HSE06 predicts that Zr2AlIn (Pmmm) has a bulk modulus of 106 GPa.